DFT results

We ran r2SCAN on orthorhombic CoNiSc₂Zn₂ (space group Pmma) and found that its ΔE_f is -0.34 eV/atom.